DFT results

crystal	space group	functional	net moment [μB/atom]
La3Sb	Pm-3m	DFT (PBE)	0.0
orthorhombic CeScPaO6	Cmcm	r2SCAN+U	0.0
monoclinic CrSiP2N6	C2/c	DFT (r2SCAN)	0.0